Crystal	Symmetry	Functional	Bulk modulus K [GPa]
NaCaPt₂Ge	C2	r²SCAN	75